Calculated properties

1. In located at the Σ7 (321)[-111] symmetrical tilt grain boundary in body-centred cubic Mo, one segregated atom for every 0.93 nm² of boundary: r2SCAN (remark: not checked against measurements) E(solute at its most stable site on either fracture surface) − E(solute on a substitutional site in bulk Mo) -2.48 eV